Calculations on GeSe₃Tl₂ (P-1) with PBEsol yield a calculated band gap of 0.81 eV. In experiments on GeSe3Tl2 (P-1), the band gap is 1.7 eV (triclinic).
With r2SCAN+rVV10, we obtain for NbMn₂S₆ (niobium manganese sulfide) (C2/m) a compression modulus of 40 GPa.
Calculations on HfZrTaTe₆ (hafnium zirconium tantalum telluride) (P3m1) with MACE-MPA-0 (machine-learned potential) (remark: doubtful: it includes the strain energy of another functional's geometry) yield a formation energy of -0.68 eV/atom.
With MS2, we obtain for Hf3FeRh2 (P4/mmm) (remark: doubtful) a net spin moment of 0.21 μB per atom.